{"formula": "MgMn4O8", "sg": "Pc", "xc": "r²SCAN+U", "ratio of bulk to shear moduli (K/G)": 2.34, "P-wave velocity VP [km s⁻¹]": 7.00, "S-wave velocity VS [km s⁻¹]": 3.65, "vm [km s⁻¹]": 4.09, "Debye temperature θD [K]": 547, "κph,min [W/(m·K)]": 1.6}
{"formula": "MgFe2Pt9 intermetallic", "sg": "P4/mmm", "xc": "r2SCAN meta-GGA", "EFG Vzz (Mg) [×10²¹ V/m²]": 0.16, "electric field gradient asymmetry η at the magnesium nucleus": 0.00, "abs(CQ) for Mg [MHz]": 0.781, "max. NQR freq. (Mg) [MHz]": 0.234, "EFG Vzz (Fe) [×10²¹ V/m²]": 0.53, "electric field gradient asymmetry η at the iron nucleus": 0.00}
{"formula": "Zr4In2CP", "sg": "P-3m1", "xc": "r2SCAN meta-GGA", "interband part of Im ε(ω) at a photon energy of 0.5 eV": 32, "interband part of Im ε(ω) at a photon energy of 0.75 eV": 33, "interband part of Im ε(ω) at a photon energy of 1 eV": 30, "interband part of Im ε(ω) at a photon energy of 1.25 eV": 28, "interband part of Im ε(ω) at a photon energy of 1.5 eV": 26, "interband part of Im ε(ω) at a photon energy of 2 eV": 18}
{"formula": "FrZnNiF6 (francium zinc nickel fluoride)", "sg": "Imma", "xc": "r²SCAN+U", "largest spin magnetic moment in an atom-centered sphere [μB]": 0.96, "ΔE (lowest non-altermagnetic order minus lowest altermagnetic order) [meV per magnetic atom]": -2.5}